Calculated properties

Crystal  Space group  Case  Method  Remark  Ionization potential (IP) [eV]
(001) gallium vanadate surface  C2/m, #12  12.4 Å thin film  r²SCAN  -  7.2
(11-20) Cd1 Hg1 Te5 Zn3 surface  R3m, #160  8.8 Å thin film  BEEF-vdW  -  5.4
(11-20) Ba2 Se1 Te1 surface  R-3m, #166  19.0 Å thin film  r²SCAN  -  4.1
(100) Ag3 Cl4 Li1 surface  I-42m, #121  5.8 Å thin film  PBEsol  -  6.9
(100) Ca1 Ga2 N4 Si1 surface  I-42m, #121  7.4 Å thin film  r²SCAN  -  5.4
ZrTi2Se6  C2/m  sheet, 1 layer  r2SCAN+D3(BJ)-ATM  -  5.5
(11-20) Cd4 S3 Te1 surface  R3m, #160  8.5 Å thin film  BLYP+D3  -  5.2
(001) As1 Ca2 H1 surface  P4/nmm, #129  8.1 Å thin film  r2SCAN+rVV10  -  3.2
Mo3 Re1 S10 Ta1  -  atomically thin sheet  optB88-vdW  -  5.5
(11-20) In1 Se2 Y1 surface  R3m, #160  4.0 Å thin film  HISS  -  6.0
In2 Se1 Te1  P-3m1, #164  atomically thin sheet, 1-layer-thick film  rev-vdW-DF2  doubtful  5.5
(010) As4 B1 Ga2 In1 surface  Cm, #8  9.8 Å thin film  mBEEF  -  5.3
(100) Cs1 S2 Se1 Ti1 surface  P-1, #2  5.4 Å thin film  r²SCAN  -  5.0
Al2 As1 In1 P2  -  (100) surface slab, thickness t ≈ 8 Å (ordered-cell indices)  PBEsol  -  5.4
(10-10) Al1 As6 In5 surface  P31m, #157  19.1 Å thin film  PBEsol  -  4.9
(010) Cu1 Hg2 In1 Se4 surface  Cm, #8  6.3 Å thin film  r²SCAN  -  5.1
Cs2PbCl2At2  I4/mmm  (100) surface, 14.1 Å film  HSE06  -  5.5
MgZn2SSe2  Imm2  (010) surface, 10.0 Å film  PBEsol+D3(BJ)  -  5.8
(001) Pb1 Se2 Sn1 surface  P4/nmm, #129  12.1 Å thin film  LDA  -  4.2
(11-20) As5 Ga1 In4 surface  R3m, #160  6.4 Å thin film  HSE06  -  5.3
(001) Pb4 S3 Se1 surface  Pmmn, #59  16.8 Å thin film  PBEsol  -  4.5
Cl1 Cu1 Se2  P2_1/c, #14  atomically thin sheet, 5-layer  PBEsol+D3  -  5.6
(001) zinc diarsenide surface  P2_1/c, #14  7.8 Å thin film  optB88-vdW  -  4.8
MgSbSe2I  C2/m  (010) surface, 6.1 Å film  r²SCAN  -  5.3